At the r²SCAN level, the (11-20) surface of KCdBiCl6 in P312 (6.9 Å film) shows a theoretical minimum direct energy gap of 4.029 eV.

At the DFT-LDA level, Cl substituting for S (Cl_S) in Ag₂In₂SSe₃ in C2 (1 in 4) (remark: doubtful: it includes the strain energy of another functional's geometry) shows an energy of substitution of 0.4 eV.

According to r²SCAN, SrZrPI in R3m has a ΔHf of -1.3 eV atom⁻¹.

At the HSE level, a neutral Mg vacancy (site 1 of 2) in Mg4ZrNb3N8 in R-3m (32-atom cell, from the pure elements) (remark: doubtful: it includes the strain energy of another functional's geometry) shows an energy of formation of 2.8 eV.

According to r2SCAN+SOC, Ta substituting for W (Ta_W) (site 2 of 3) in W₃MoCrN₅ in P3m1 (1 in 12) has a N(E) within ~0.4 eV of EF of 0.625 states/eV per atom.

According to DFT-LDA, Se substituting for Ag (Se_Ag) (site 1 of 2) in Ag₃PS₄ (silver thiophosphate) in Pmn2₁ (1 in 12) has a total spin moment per cell of 0.998 Bohr magnetons and a largest atomic spin magnetic moment of 0.231 Bohr magnetons.

At the r²SCAN level, Sc₂ZrO(101̄0) surface in P6₃/mmc (10.9 Å film) shows a WF of 2.9 eV.

According to GGA-PBEsol, TiVO4 in I-4m2 has a theoretical VBM–CBM gap of 0.0 eV.

At the r2SCAN+D3(BJ) level, Al substituting for Sb (Al_Sb) in Sb₂Se₂Te in R3̄m (1 in 26) shows a lattice parameter a of 4.102 Å, a c of 29.72 Å, an avg. dopant–NN distance (6 neighbors) of 2.727 Å and a lattice volume change on a per-atom basis of -0.272 %.

At the r2SCAN+D3(BJ)-ATM level, a neutral O vacancy (2-fold site) in LiAlSi2O6 in C222 (40-atom cell) shows a theoretical widest band gap in the vicinity of the Fermi level of 5.322 eV and a theoretical energy separation between the highest filled and lowest empty states of 5.322 eV.

At the GGA-PBEsol level, a neutral Mo antisite on the Zr site (Mo_Zr) (site 1 of 3) in Zr₃TiMoC₅ in Cm (30-atom cell) shows a N(E) within ~0.4 eV of EF of 0.297 states/eV per atom.

According to GGA-PBEsol, Sr₆SiGeO₂ in Pmn2₁ has a mixing energy relative to Sr₃SiO and Sr₃GeO in the Pnma structure of 0.025 meV per atom.